crystal & symmetry & case & theory & result \\
\hline
ZnTa$_2$O$_6$ (zinc tantalate) & P4$_2$/mnm & Ti substituting for Ta ($\mathrm{Ti_{Ta}}$), growth conditions giving the lowest defect formation energy & r²SCAN with HSE06 band edges & energy of defect formation with the Fermi level at the gap centre 0.25 eV \\
TlErP$_2$Se$_6$ & P2$_1$ & - & r²SCAN+rVV10 & rms atomic displacement of thallium per Cartesian direction at 298 K 0.162 angstrom; rms atomic displacement of erbium per Cartesian direction at 298 K 0.104 angstrom; rms atomic displacement of phosphorus per Cartesian direction at 298 K 0.100 angstrom; rms atomic displacement of selenium per Cartesian direction at 298 K 0.117 angstrom \\
TaFeNiPt & Pmmm & - & r2SCAN & η of the EFG at Ta 0.08 \\
C14 TiCr$_2$ & - & - & r²SCAN0 & formation energy 0.25 eV per atom \\
TmPtSi & Pnma & - & r2SCAN & EFG V$_{zz}$ (Pt) 16.8 ×10²¹ V/m²; η of the EFG at Pt 0.18 \\
Cu$_6$Au$_2$Ge & P2/m & - & r2SCAN & EFG V$_{zz}$ (Au) -7.97 ×10²¹ V/m²; η of the EFG at Au 0.42; abs(C$_Q$) for Au 105 MHz; Au NQR frequency ν$_{NQR}$ (highest line) 54.2 MHz \\
SrAl$_2$S$_4$ (strontium thioaluminate) & Fddd & free carriers (electrons) & r²SCAN+SOC & maximum power factor per unit relaxation time (PF/τ) at 300 K 7.8 ×10¹⁰ W/(m K² s); maximum power factor per unit relaxation time (PF/τ) at 600 K 19 ×10¹⁰ W/(m K² s) \\
ReCl$_3$ (rhenium trichloride) & R$\bar{3}$m & - & r²SCAN+rVV10 shifted to the HSE06 gap & real refractive index (589 nm) 1.45 \\